Simulation summary

a lone O2 molecule on free-standing monolayer h-BN with a 13-atom three-ring hole centred on one B, each of its 9 rim atoms carrying one H was studied in HSE06-D3(BJ) on r²SCAN+rVV10 geometries (remark: r2SCAN+rVV10 missed its lab check on the few such cases measured), where its adsorption energy (in its physisorption well, negative if bound) equals -0.115 eV.